First-principles data

ScV0.75As0.25O4 [I41/amd], random alloy by hybrid DFT (HSE06) => computed band gap 4.4 eV